Simulation summary

Q: What does HSE06 hybrid DFT give for Zn on Si's site next to interstitial Co in diamond cubic Si (Fd-3m) (charge -1, spin 1, about C3v symmetry, nucleus: Si with 4 Si at 2.35 to 2.36 Å, 4.6 Å from the atom with the most spin, mean of 3 alike) (remark: the isotropic part lacks core polarization)?
A: The smallest-magnitude principal value of the ²⁹Si hyperfine tensor is -4.04 MHz, the ²⁹Si principal hyperfine coupling constant (intermediate in magnitude) is -4.22 MHz and the silicon-29 hyperfine interaction along the principal axis of strongest coupling is -5.72 MHz.

Task: estimate the HSE06 hybrid DFT result for silicon on the carbon site complexed with a vanadium-for-silicon substitution in 4H-silicon carbide (4H polytype, charge +2, spin 1/2, on the hexagonal site of C and the hexagonal site of Si, about Cs symmetry, nucleus: Si with 4 C at 1.86 to 1.93 Å and 1 V at 2.64 Å, 2.64 Å from the atom with the most spin) (remark: the isotropic part lacks core polarization).
Answer: smallest-magnitude principal value of the ²⁹Si hyperfine tensor -6.36 MHz, ²⁹Si principal hyperfine coupling constant (intermediate in magnitude) -7.23 MHz and silicon-29 hyperfine interaction along the principal axis of strongest coupling -7.47 MHz